The ligand transfer F* + AlCl2(CH3) → Cl* + AlFCl(CH3), which hands Cl to a top Ga atom (originally bonded to 3 F and 2 O) on fluorine-passivated β-Ga2O3(010) with 11.6 fluorine atoms per nm² (surface unit cell of 1.37 nm²) was studied in r²SCAN+rVV10 (remark: the surface is metastable, as it has a lower form), where its bond length of the newly formed Cl–Ga bond in the product state equals 2.35 Å.